Calculated properties

With HSE06 on r2SCAN+rVV10 geometries, we obtain for rocksalt-structured AlN with 16.7% of its cation sites taken by In and 16.7% by Gd (zero stress, one Al32In8Gd8N48 special quasirandom structure (SQS)) (remark: this method missed its lab check; 4f levels left out) a calculated band gap (counting any defect levels) of 3.26 eV.

Calculations on GaAlAs2 in the P-4m2 structure with 3.12% substitution of Al by Be (3.4×10²⁰ cm⁻³) (ordered alloy, neutral dopants in a periodic supercell, undoped r2SCAN lattice parameters, without SOC) with r²SCAN (remark: not checked against measurements) yield a number of free holes per dopant of 1.

With rev-vdW-DF2//r2SCAN+rVV10, we obtain for the reaction OH(surface) + 1/2 Cl2(g) → Cl(surface) + 1/2 O2(g) + 1/2 H2(g) on reconstructed SrO-terminated tetragonal SrTiO3(001) after hydroxylation, with bridging OH on two Sr and lattice OH, in which 0.8 OH per nm² have been replaced by Cl (periodic surface cell, 1.21 nm² in area) (remark: not checked against measurements) a mean reaction energy (from zero up to this coverage) of 0.54 eV.

With a mean-field microkinetic model on RPBE//rev-vdW-DF2 (worse than guessing on published processes), we obtain for thermal ALD of Cu on Cu(111) from [CuCl]3, then Zn(C2H5)2 (doses: 10 Pa for 2 s then 100 Pa for 10 s, with 5 s purges) (remark: this model missed its lab check; growth may be false or begin too cold, as the functionals may put it too far downhill; no growth of Cu) a net Cu growth per cycle (400 °C) of 0.023 atoms/nm².